{"formula": "Hf₂N₂Se", "sg": "No. 194", "case": "(0001) in-plane biaxial strain of +1.5%, no out-of-plane cell relaxation", "xc": "r2SCAN", "frequency of the lowest Γ-point optical mode (negative values denote imaginary frequencies) [cm⁻¹]": 48.38}
{"formula": "Rb₃GaP₂O₈", "sg": "No. 12", "xc": "PBEsol", "frequency of the lowest Γ-point optical mode (negative values denote imaginary frequencies) [cm⁻¹]": 53.31, "ε_∞ (isotropic average)": 2.944, "orientationally averaged refractive index in the long-wavelength limit": 1.716}